Simulation summary

monoclinic TiTaZr2Si8 (Cm) / MACE-MPA-0 (machine-learned potential) / bulk modulus 153 GPa
monoclinic AlPt2Co3 (P2/m) / MACE-MPA-0 (machine-learned potential) / bulk modulus 207 GPa
triclinic MoTaW12 (P-1) / PET-OMat-S (machine-learned potential) / bulk modulus 284 GPa
monoclinic Ba2SiGeO6 (P2_1) / rigid-ion Morse (force field) / bulk modulus 37 GPa